rock-salt hafnium(III) nitride, substitutional S impurity at the N site (S_N), 1 of 27 replaced by GGA-PBE -> electronic density of states near the Fermi level (within about 0.4 eV) 0.302 states/eV per atom
Zr2TiN3 (space group P-3m1), F substituting for N (next to 3 Ti and 3 Zr), 8.33% F by GGA-PBEsol -> electronic density of states near the Fermi level (within about 0.4 eV) 0.392 states/eV per atom
HfSi8Ti2Zr (space group #21), neutral Ti-site vacancy (V_Ti), 36-atom supercell by GGA-PBEsol -> electronic density of states near the Fermi level (within about 0.4 eV) 0.390 states/eV per atom
Co4MoNb (space group #216) by r²SCAN -> electronic density of states near the Fermi level (within about 0.4 eV) 1.012 states/eV per atom, spin polarization near the Fermi level -17.14 %, largest local magnetic moment (spin contribution) 1.793 μ_B
V2H (space group I41/amd) by GGA-PBEsol -> electronic density of states near the Fermi level (within about 0.4 eV) 0.677 states/eV per atom
Co3Ge2SiTi3 (space group #143) by r²SCAN+rVV10 (remark: doubtful: the average over energy may be far from the value at the Fermi level itself, and can even change the other way) -> electronic density of states near the Fermi level (within about 0.4 eV) 0.659 states/eV per atom
Ge2Si5C5 (space group Cm) by GFN1-xTB (tight binding) -> electronic density of states near the Fermi level (within about 0.4 eV) 0.175 states/eV per atom
ZrTi4N5 (space group R-3m), B substituting for N (site 1 of 3), 20% B by GGA-PBEsol -> electronic density of states near the Fermi level (within about 0.4 eV) 0.373 states/eV per atom